| Formula | Symmetry | Theory | Result | expt. |
|---|---|---|---|---|
| Rh3LaB2 | P6/mmm, No. 191 | r2SCAN | degree of current spin polarization (negative when minority-spin dominated) 0.0 %; lowest plasma frequency ωp along any direction 3.37 eV; max. eigenvalue of the ωp tensor 7.40 eV; ρλ product 10.8 10⁻¹⁶ Ω m²; ρ0λ along the optimal transport axis 5.4 10⁻¹⁶ Ω m²; worst-axis ρλ product 21.6 10⁻¹⁶ Ω m² | - |
| pyrargyrite (silver orthothioantimonite) | R3c, No. 161 | r2SCAN, of the electrons alone, at long wavelengths | refractive index 2.813; birefringence magnitude 0.191 | refractive index 3.1 (pyrargyrite, at 589 nm), size of the birefringence 0.2 (pyrargyrite, single crystal, at 589 nm) |
| NaScS2O8 | C2/m, No. 12 | r2SCAN+rVV10 | lowest optical phonon frequency at Γ 79 cm-1; highest Γ-point phonon frequency including LO–TO splitting 1324 cm-1 | - |
| RhMg2 | I4/mmm, No. 139 | PBEsol | room-temperature resistivity 6.4 μΩ·cm | - |